First-principles data

r2SCAN run on Cu2Ag5 (C2/m) finished: absorption of a small sphere in water (400 to 700 nm) = 38 μm²/μm³, absorption of a small sphere in water (700 to 1350 nm) = 0.62 μm²/μm³
r2SCAN run on tetragonal In₂Pd₂Ba (#139) finished: absorption of a small sphere in water (400 to 700 nm) = 34 μm²/μm³, absorption of a small sphere in water (700 to 1350 nm) = 4.4 μm²/μm³
r2SCAN run on tetragonal MnZnCu₂S₄ (#121) finished: absorption of a small sphere in water (400 to 700 nm) = 6.5 μm²/μm³, absorption of a small sphere in water (700 to 1350 nm) = 30 μm²/μm³
r2SCAN run on AuCu3-type PuPd3 (Pm-3m) finished: absorption of a small sphere in water (400 to 700 nm) = 6.3 μm²/μm³, absorption of a small sphere in water (700 to 1350 nm) = 7.1 μm²/μm³
r2SCAN run on TiVIr6 (P4/mmm) finished: absorption of a small sphere in water (400 to 700 nm) = 6.0 μm²/μm³, absorption of a small sphere in water (700 to 1350 nm) = 2.6 μm²/μm³
r2SCAN run on monoclinic In₂Au₃Ag₂ (#12) finished: absorption of a small sphere in water (400 to 700 nm) = 16 μm²/μm³, absorption of a small sphere in water (700 to 1350 nm) = 2.3 μm²/μm³
r²SCAN+rVV10 run on tetragonal HgBa₂ (#139) finished: absorption of a small sphere in water (400 to 700 nm) = 40 μm²/μm³, absorption of a small sphere in water (700 to 1350 nm) = 7.6 μm²/μm³
r2SCAN run on tetragonal AlZrSc (#107) finished: absorption of a small sphere in water (400 to 700 nm) = 16 μm²/μm³, absorption of a small sphere in water (700 to 1350 nm) = 4.8 μm²/μm³